Simulation summary

Crystal & Space group & Case & Method & Remark & Result \\
\hline
gas-phase formation of Ti(NH$_2$)$_4$ and HI from Ti(NH$_2$)$_3$I and NH$_3$ by protonolysis & - & - & collision-limit rate theory on ωB97M-V//ωB97X-D3(BJ) & this method missed its lab check on rates; no saddle was found, and the real rate may be far lower & log10 of the upper-bound bimolecular rate constant in cm³/(molecule·s) at 100 °C (high-pressure limit) -21.6; log10 of the upper-bound bimolecular rate constant in cm³/(molecule·s) at 200 °C (high-pressure limit) -18.9; log10 of the upper-bound bimolecular rate constant in cm³/(molecule·s) at 300 °C (high-pressure limit) -17.1; log10 of the upper-bound bimolecular rate constant in cm³/(molecule·s) at 400 °C (high-pressure limit) -15.8 \\
aqueous H$_2$SO$_5$ oxidation of the Ge–H bond in the SiGe model cluster GeH(SiH$_3$)$_2$–H & - & concerted oxidation pathway, 3 extra explicit waters, 1 mol L⁻¹ pre-associated etchant & PBE0-D3(BJ)/SMD//B3LYP-D4 & this method missed its lab check; the change with temperature is unreliable; B3LYP-D4 and ωB97M-V disagree, so the saddle may be misplaced; ωB97M-V's barriers for Ge and SiGe are far above those from measured etch rates & log10 of the Eyring rate constant per bond (s⁻¹) at 80 °C and 1 M preassociated etchant -3.3; log10 of the Eyring rate constant per bond (s⁻¹) at 130 °C and 1 M preassociated etchant -2.4 \\
Al(CH$_2$CHCH$_2$)I$_2$* → Al(CH$_2$CHCH$_2$)I* + I* on the Al-terminated NiAl(100) surface & - & - & harmonic transition-state theory on rev-vdW-DF2 & this method missed its lab check on barriers & log10 k$_f$(200 °C) in s⁻¹ 11.5; log10 k$_f$(300 °C) in s⁻¹ 11.7; log10 k$_f$(400 °C) in s⁻¹ 11.8; base-10 logarithm of the per-site reverse rate constant in s⁻¹ at 300 °C and unit coverages 10.3; log10 of the reactive uptake coefficient per gas-surface collision at T = 300 °C 0.0 \\
cubic Si & Fd-3m, #227 & substitutional Cd on the Si site at the interstitial-type Frank partial dislocation, Burgers vector 1/3⟨111⟩, line along ⟨110⟩, fault plane (111), core structure: 5/7 ring, with every atom fourfold, one defect per 15.4 Å of line & HSE06 on r2SCAN geometries & the same calculation in r2SCAN missed its lab check & binding energy to the dislocation (positive = attractive) at a Fermi level 0.19 eV above the VBM 2.60 eV; binding energy to the dislocation (positive = attractive) at a Fermi level 0.8 eV above the VBM 2.28 eV \\
wurtzite GaN & - & pair made of a vacant N site and a Mn substitutional on Ga (Va$_{N}$–Mn$_{Ga}$), spin state with total moment 4 μB for defect charge +3 and 3 μB for defect charge +2 & DD-r2SCAN & a lower electronic state was found; such values missed their lab check & reorganisation energy λ for q = +3, starting at the q = +2 equilibrium geometry 0.80 eV; dimensionless Huang–Rhys coupling constant S for the defect relaxing in charge state +3 from its charge +2 geometry 35; effective harmonic phonon energy of the q = +3 potential energy curve in the +3/+2 configuration coordinate diagram 20 meV; reorganisation energy λ for q = +2, starting at the q = +3 equilibrium geometry 0.82 eV; dimensionless Huang–Rhys coupling constant S for the defect relaxing in charge state +2 from its charge +3 geometry 33; effective harmonic phonon energy of the q = +2 potential energy curve in the +3/+2 configuration coordinate diagram 21 meV \\
bare Cu(111) & - & surface Cu atom (bonded to 9 Cu, and to N of the adsorbate; 0.4 Å above the adsorbate-free surface's top heavy atom; one of 3 alike) beside intact adsorbed ZrCp(NMe2)3, coverage 0.67 per nm² & PBEsol ΔSCF on r2SCAN+rVV10 geometries & its lab check passed, but had no case like this & Cu 2p3/2 binding energy (referenced to the Fermi level, calibrated to one measured line) 932.58 eV; Cu 2p3/2 relative binding energy (substrate line set to zero) -0.23 eV \\
Ge(111) surface with each outermost Ge atom capped by one H atom & - & Cl atom (in ClMoO2; bonded to Mo) of the adsorbed product of the step Ge-H* + MoO2Cl2 → Ge-MoO2Cl* + HCl, 0.80 nm⁻² coverage & HSE06 ΔSCF on r2SCAN+rVV10 geometries & its lab check passed, but had no case like this; the product may have lower forms; less sure, as electrons probably drifted into a level that the hole pulls down & Cl 2p3/2 core-level binding energy (CLBE, from the surface's pre-adsorption vacuum level, aligned to one measured peak) 204.07 eV \\
SiO$_2$(101) (α-cristobalite) with a surface hydroxyl density of 4.9 nm⁻² in the form of single silanols & - & etch step (*O)2SiF2 + HF(g) + NH3(g) → (*O)SiF3 + *OH + NH3(g) (HF breaking the Si-O back bond, with NH3 as the proton's relay; once the site has reacted with 1 HF), simulation cell with a 1.63 nm² cross-section parallel to the surface & HSE06-D3(BJ)//r2SCAN+rVV10 & r2SCAN+rVV10 missed its lab check on barriers; a higher saddle may lie on the way & forward activation barrier starting from the adsorbed reactant 0.69 eV; transition-state energy relative to the separated reactants -0.90 eV; reverse barrier from an intermediate 0.49 eV; largest cumulative energy rise from any state to a later one on the reaction and desorption pathway 1.32 eV \\
bixbyite In$_2$O$_3$(111) with a bridging hydroxyl coverage of 3.4 OH/nm² & - & reaction O-InMe2* + OH → O-InMe(OH)* + Me (ligand's substitution by a radical; following O-H* + InMe3 → O-InMe2* + CH4; the grafted In is bonded to one O and one OH of the surface), cell cross-section 1.78 nm² parallel to the surface & r2SCAN+rVV10 & not checked against measurements & overall reaction energy at the best site found, separated reactants to separated products -1.57 eV; reaction energy excluding product desorption (separated reactants to adsorbed products) -1.54 eV \\
single Zr atom on freestanding 1T-TiS$_2$ monolayer with two S vacancies at nearest sites on opposite faces & - & - & HSE06+rVV10 on r2SCAN+rVV10 geometries & the same calculation in r2SCAN+rVV10 missed its lab check; the empty opening is metastable & energy at the top of the pass-through barrier, relative to the atom far from the sheet -5.79 eV; energy difference between the penetration transition state and an adatom on the pristine sheet, positive if the transition state is higher 0.39 eV \\
cubic GaSb & F-43m, #216 & compression ∥ [111], all other σ$_{ij}$ = 0 & r2SCAN & past the first instability in r2SCAN & transverse strain ε_[1-10] under an applied compressive strain of 16% 4.7 %; transverse strain ε_[1-10] under an applied compressive strain of 18% 5.4 %; transverse strain ε_[1-10] under an applied compressive strain of 20% 6.4 % \\
monoclinic ZrO2 & P21/c & Ca on Zr's site next to a vacancy of O, charge -2, on the O site with 3 Zr at 2.05 to 2.16 Å, atom: O with 2 Zr at 1.96 to 2.07 Å and 1 Ca at 2.20 Å, 2.2 Å from the defect & r2SCAN ΔSCF & such values missed their lab check & O 1s XPS chemical shift vs. the equivalent site in the defect-free crystal -0.76 eV; O 1s core-level shift with respect to the site-averaged pristine bulk value -0.99 eV; initial-state O 1s binding-energy shift with respect to the corresponding site in the pristine crystal -0.79 eV; final-state relaxation contribution to the O 1s BE shift from the perfect-lattice value at the same site 0.03 eV \\
amorphous Ga2O3 & - & Ga atom (bonded to 5 O; to 4 O without the defect; 3.72 Å from the defect) at interstitial H (charge -1; as H on metal; nearest metals Ga at 1.5 Å, Ga at 2.6 Å, Ga at 3.4 Å, Ga at 3.4 Å and Ga at 3.5 Å) & r2SCAN & not checked against measurements; a learned potential made the glass; usually not the lowest form at this charge; without the cell's charged background, about 0.2 eV higher per unit of positive charge; with the core hole its sign may differ & ΔE$_B$(Ga 1s, initial state) with respect to the pristine-film Ga average -0.11 eV; initial-state Ga 1s core-level shift (CLS) from the same atom's binding energy in the pristine structure -0.15 eV \\
gaseous ZrCl3(OiPr) & - & name: trichloro(isopropoxo)zirconium & binary-encounter-Bethe (BEB) theory on Hartree-Fock orbitals with an ωB97M-V threshold & not checked against measurements & ⟨σ$_{ion}$ v⟩ for Maxwellian electrons at kT_e = 2 eV 2.7e-16 m³/s; ⟨σ$_{ion}$ v⟩ for Maxwellian electrons at kT_e = 3 eV 2.9e-15 m³/s \\
N dangling bond (backed by two Si) near the interface of Si3N4 on GaN(1-100) & - & 1.5 Å from interface 1 on the amorphous Si$_3$N$_4$ side & TASK & one site in one model; the same calculation in HSE06 missed its lab check & E$_t$ − E$_v$ (+1/0), GaN 1.02 eV; E$_t$ − E$_v$ (0/-1), GaN 1.96 eV \\
layered hexagonal (held flat) ZnO with Mn on 25% of the cation sites & - & stress-free, one quasi-random Zn36Mn12O48 cell & r2SCAN+rVV10 & not checked against measurements & a-axis lattice constant 3.460 Å; cell length c 4.447 Å \\